- La2Si2O7 in non-crystalline form, one N2 molecule, at one cell's bottleneck, in a ring of 2 La, 3 Si and 5 O atoms, centred 0.7 Å from the nearest atom of the undisturbed glass, closest contact N to O 2.47 Å: r2SCAN+rVV10 (remark: not checked against measurements; a learned potential made the glass; bonds of the glass change; a lower site may be missing) barrier to diffusion (highest point of the easiest path through the glass, relative to the lowest site) 2.28 eV
- TiSi2O6 in non-crystalline form, one He atom, at one cell's bottleneck, in a ring of 2 Ti, 4 Si and 6 O atoms, centred 2 Å from the nearest atom of the undisturbed glass, closest contact He to O 2.32 Å: PBE0-D3(BJ) on r2SCAN+rVV10 geometries (remark: not checked against measurements; a learned potential made the glass; counted from a lower form of the glass) barrier to diffusion (highest point of the easiest path through the glass, relative to the lowest site) 0.31 eV
- GeSe2 in non-crystalline form, one HCl molecule: r2SCAN+rVV10 (remark: not checked against measurements; a learned potential made the glass; in some cells the gas only turns or shifts at the saddle, or the barrier is only a lower bound for its path, or a lower path may be missing, or counted from a lower form of the glass, or the top is approximate, as no saddle converged, or one of the path's saddles is unconfirmed, so the barrier may be too low) barrier to diffusion (highest point of the easiest path through the glass, relative to the lowest site, median over 5 cells) 0.88 eV, barrier to diffusion with zero-point energy (highest point of the easiest path through the glass, relative to the lowest site, median over 5 cells) 0.88 eV